Calculated properties

Q: What does DFT-PBEsol give for Al1 Co4 Ti3 (P4/mmm)?
A: The calculated band gap is 0.00 eV.